Compound	Space group	Method	Result
Ba5GaSi2	I4/mcm	DFT-r2SCAN	Si 3p orbital occupancy per atom 4.0; E_F-referenced center of mass of the occupied Si 3p partial DOS -1.48 eV
C₈H₁₀N₄O₄S	P1̄, triclinic	r²SCAN+rVV10	N 2p orbital occupancy per atom 3.3; nitrogen 2p band centre (filled states only, valence band top at zero) -6.50 eV; S 3p orbital occupancy per atom 4.4; sulfur 3p band centre (filled states only, valence band top at zero) -1.18 eV
HfNbB₂	Amm2, orthorhombic	DFT-r2SCAN	Hf 5d orbital occupancy per atom 3.0; E_F-referenced center of mass of the occupied Hf 5d partial DOS -2.50 eV; Nb 4d orbital occupancy per atom 4.1; E_F-referenced center of mass of the occupied Nb 4d partial DOS -2.39 eV; B 2p orbital occupancy per atom 2.5; E_F-referenced center of mass of the occupied B 2p partial DOS -3.67 eV
Ti₄AuC₂P	P6̄m2, hexagonal	DFT-r2SCAN	Ti 3d orbital occupancy per atom 2.8; E_F-referenced center of mass of the occupied Ti 3d partial DOS -2.54 eV; Au 5d orbital occupancy per atom 9.6; E_F-referenced center of mass of the occupied Au 5d partial DOS -4.78 eV; C 2p orbital occupancy per atom 3.4; E_F-referenced center of mass of the occupied C 2p partial DOS -3.34 eV
Y₂TiRuSi₂	P4̄m2, tetragonal	DFT-r2SCAN	Y 4d orbital occupancy per atom 2.1; E_F-referenced center of mass of the occupied Y 4d partial DOS -1.94 eV; Ti 3d orbital occupancy per atom 2.8; E_F-referenced center of mass of the occupied Ti 3d partial DOS -1.98 eV; Ru 4d orbital occupancy per atom 7.4; E_F-referenced center of mass of the occupied Ru 4d partial DOS -2.47 eV
Cu5Au6Ga	Immm	DFT-r2SCAN	Ga 4p orbital occupancy per atom 2.6; E_F-referenced center of mass of the occupied Ga 4p partial DOS -4.47 eV
Ba₂PtAuZn₆	Fm3̄m, cubic	DFT-r2SCAN	Zn 3d orbital occupancy per atom 10; E_F-referenced center of mass of the occupied Zn 3d partial DOS -7.58 eV
Sr₃Ti₂VO₈	P3̄m1, trigonal	r²SCAN+U	Ti 3d orbital occupancy per atom 2.1; titanium 3d band centre (filled states only, valence band top at zero) -5.33 eV; V 3d orbital occupancy per atom 3.5; vanadium 3d band centre (filled states only, valence band top at zero) -1.41 eV; O 2p orbital occupancy per atom 5.1; oxygen 2p band centre (filled states only, valence band top at zero) -4.76 eV
WO₃	P4̄2₁m, tetragonal	DFT-r2SCAN	W 5d orbital occupancy per atom 3.0; tungsten 5d band centre (filled states only, valence band top at zero) -4.33 eV; O 2p orbital occupancy per atom 4.8; oxygen 2p band centre (filled states only, valence band top at zero) -2.67 eV
CsLiAuSb	R3m, rhombohedral	r²SCAN+rVV10	Sb 5p orbital occupancy per atom 4.4; E_F-referenced center of mass of the occupied Sb 5p partial DOS -3.05 eV
YbPdGe₂	Immm, orthorhombic	DFT-r2SCAN	Ge 4s orbital occupancy per atom 1.3; E_F-referenced center of mass of the occupied Ge 4s partial DOS -8.70 eV; Ge 4p orbital occupancy per atom 2.7; E_F-referenced center of mass of the occupied Ge 4p partial DOS -3.14 eV
Zr₂Ni₃Ge	P6₃/mmc, hexagonal	DFT-r2SCAN	Ge 4p orbital occupancy per atom 3.3; E_F-referenced center of mass of the occupied Ge 4p partial DOS -4.09 eV